Compound & Space group & Case & Theory & Calculated band gap E$_{g}$ [eV] \\
\hline
NaLuS2 & R-3m & - & hybrid DFT (HSE06) & 3.3 \\
Hg4 Mg1 S5 & No. 160 & - & HISS & 1.2 \\
Mo8 Ta1 & No. 139 & +2.25% shear strain between [001] and [100] & HSE12 & 0.0 \\
La3Zn2Ga & P4/mmm & - & optB88-vdW & 0.0 \\